Computed values

Formula & Symmetry & Case & Method & Result \\
\hline
orthorhombic Rb$_{4}$Li$_{2}$BiSb & Amm2 & [001] axis strained by +3%, remaining dimensions unchanged & mTASK & calculated minimum direct energy gap 2.905 eV \\
Ag2MgGeS2Te2 & Fmm2 & - & HISS & calculated minimum direct energy gap 1.263 eV \\
orthorhombic ordered Sn$_{0.1}$Ge$_{0.3}$Si$_{0.6}$ & Imm2 & - & HSE06 & calculated minimum direct energy gap 0.640 eV; harmonic mean of the directional hole effective masses 0.181 m₀ \\
cubic NaScRuH$_{6}$ & F-43m & using the NaYRuH$_{6}$ cell parameters & DD-RSH-CAM+SOC & calculated minimum direct energy gap 4.441 eV \\
tetragonal Cs$_{3}$Ag$_{2}$Cl$_{2}$Br$_{3}$ & I4/mmm & - & DD-r2SCANH+SOC & calculated minimum direct energy gap 5.662 eV \\
orthorhombic GeCu$_{2}$O$_{4}$ & Fddd & (110)-plane biaxial strain: +2% & r2SCAN+D3(BJ)-ATM & calculated minimum direct energy gap 1.554 eV \\
trigonal MgZn$_{2}$P$_{2}$ & P-3m1 & - & DD-RSH-CAM+SOC & calculated minimum direct energy gap 2.236 eV \\
orthorhombic TiSnSe$_{4}$ & P222$_{1}$ & using the TiSnS$_{4}$ cell parameters & HSE06 & calculated minimum direct energy gap 1.868 eV \\
monoclinic ordered AlP$_{0.6}$As$_{0.4}$ & C2 & using the Ga$_{5}$P$_{3}$As$_{2}$ cell parameters & LDA & calculated minimum direct energy gap 1.817 eV \\
KCa2Cd2As3 & R-3m & - & r2SCAN0 & calculated minimum direct energy gap 1.390 eV \\
monoclinic Cu$_{2}$ZnCdV$_{2}$O$_{8}$ & C2/m & - & HSE06 & calculated minimum direct energy gap 2.450 eV \\
monoclinic SrPb$_{2}$O$_{2}$Br$_{2}$ & C2/m & - & LDA & calculated minimum direct energy gap 2.343 eV \\